{"compound": "free-standing (010) slab of polar orthorhombic (Pca21) ZrO2 with 6 cation layers", "system": "polar axis c, at -3% biaxial strain, bare", "method": "one-shot HSE06 on r2SCAN+rVV10 orbitals and geometries", "remark": "not checked against measurements; the k-mesh can miss a band edge", "bulk-based electron affinity of the surface with the higher vacuum level [eV]": 2.99, "bulk-referenced electron affinity (lower-vacuum-level side) [eV]": 2.95}
{"compound": "unsupported (100) nanosheet comprising 6 cationic layers of orthorhombic Pbcn-HfO2", "system": "indexed on a 4.9 × 5.7 × 5.2 Å cell, with 1 HF taken up on each face per 30 Å² cell", "method": "r2SCAN+rVV10", "remark": "not checked against measurements; sensitive to the arrangement of H; the k-mesh can miss a band edge", "electron affinity from the bulk CBM, averaged over both surfaces [eV]": 2.99}
{"compound": "free-standing (010) slab of polar orthorhombic (Pca21) Hf0.5Zr0.5O2 with 3 cation layers", "system": "polar axis c, Hf and Zr in alternate planes, bare", "method": "r2SCAN+rVV10", "remark": "not checked against measurements; it may have no barrier to the lower form; only metastable; the k-mesh can miss a band edge", "bulk-based electron affinity of the surface with the higher vacuum level [eV]": 3.33, "bulk-referenced electron affinity (lower-vacuum-level side) [eV]": 3.18}